HfIn₂Li₂Pd₂Sc (P4̄m2, No. 115) was studied in DFT (r2SCAN), where its unscreened free-carrier plasma energy ħω_p equals 2.67 eV, its minimum principal-axis bare plasma energy ħω_p,min equals 2.41 eV, its lowest bulk plasmon energy equals 0.83 eV, its transparency window width above the plasmon energy equals 0.00 eV, its total solar absorptance of an opaque surface equals 54 % and its fraction of daylight transmitted by a 10-nm-thick film equals 26 %.

Al₈Fe₄Sc (I4/mmm, No. 139) was studied in DFT (r2SCAN), where its ρλ product along the least favorable axis equals 26.6 ×10⁻¹⁶ Ω m² and its degree of spin polarization of the current equals 13 %.

Hf2Se3 (R-3) was studied in DFT (r2SCAN), where its shortest Hf–Se distance equals 2.68 Å.

Ba₂CaCu₂O₆Zn (P4/mmm, No. 123) was studied in DFT (r2SCAN), where its elastic constant C11 equals 195 GPa, its elastic constant C12 equals 84.6 GPa, its elastic constant C13 equals 38.7 GPa, its elastic constant C33 equals 124 GPa, its elastic constant C44 equals 14.2 GPa and its elastic constant C66 equals 70.6 GPa.